First-principles data

According to HSE06 without spin-orbit coupling, averaged at 300 K, over all directions, cubic GeTe (space group Fm-3m) (carriers: holes) has an average hole effective mass (HSE06, no SOC) of 0.04 m0.

At the HSE06 without spin-orbit coupling, averaged at 300 K, over all directions level, Rh2O3 (space group Pbcn) (carriers: holes) shows an average hole effective mass (HSE06, no SOC) of 2.83 m0.